Computed values

P₂ScTi [I4₁/amd], on the lattice of ScHfP2; HSE06; electronic density of states near the Fermi level (within about 0.2 eV): 0.415 states/eV per atom
Cu₄InPd [F-43m]; r2SCAN; electronic density of states near the Fermi level (within about 0.2 eV): 0.308 states/eV per atom; Drude plasma energy ħω_p averaged over directions: 5.228 eV; ρ × λ (directional average): 13.43 10⁻¹⁶ Ω m²
TaBrCl [P3m1]; mTASK; electronic density of states near the Fermi level (within about 0.2 eV): 0.350 states/eV per atom; average vF: 6.344 10⁵ m/s
C₄SiTaZr₂ [P3m1], +3% biaxial strain in the (11-20) plane; r2SCAN; electronic density of states near the Fermi level (within about 0.2 eV): 0.393 states/eV per atom; strain energy Es: 24.47 meV per atom; mean in-plane stress σ∥ (positive = tensile): 8.988 GPa
BaLiSb₂Tl [I-4m2], on the lattice of LiBaInSb2; LDA; electronic density of states near the Fermi level (within about 0.2 eV): 0.188 states/eV per atom
Cl₆PbRh [R-3m]; r2SCAN; electronic density of states near the Fermi level (within about 0.2 eV): 0.467 states/eV per atom; c11: 6.21 GPa; c12: 2.43 GPa; c13: 7.03 GPa; c33: 72.46 GPa; c44: 5.24 GPa
TaRh2Ga [I4/mmm], on the lattice of HfRh2Ga; WC; electronic density of states near the Fermi level (within about 0.2 eV): 0.726 states/eV per atom; average vF: 2.739 10⁵ m/s
Mg2Cu3In [Cmmm]; r2SCAN; electronic density of states near the Fermi level (within about 0.2 eV): 0.202 states/eV per atom